Simulation summary

r2SCAN with HSE06 band edges gives substitutional Si on the N site (Si_N) in Zr₂ON₂ (P1, no. 1) (Wyckoff site 1a, x = 0.49, y = 0.8, z = 0.52) (remark: further charges may be stable) a (+/3+) transition level above the valence band of 1.86 eV, a (+/3+) transition level below the conduction band of 0.79 eV, a (0/+) donor level above the valence band of 2.54 eV and a (0/+) donor level below the conduction band of 0.11 eV.

r2SCAN with HSE06 band edges gives interstitial H in zinc-blende AlP (F-43m) a (-/+) transition level above the valence band of 1.42 eV and a (-/+) transition level below the conduction band of 0.87 eV.

PBE0 predicts that a complex of substitutional In on the Hf site and substitutional Ca on the Hf site (In_Hf–Ca_Hf) in monoclinic HfO₂ (remark: the host may rearrange around Ca_Hf–In_Hf(0); the host may rearrange around Ca_Hf–In_Hf(-1)) has a (-/0) acceptor level above the valence band of 1.29 eV.

r2SCAN with HSE06 band edges predicts that Al on Ge's site in Ag2GeO3 (P212121) (remark: further charges may be stable) has a (-/0) acceptor level above the valence band of 0.57 eV and a (-/0) acceptor level below the conduction band of 0.74 eV.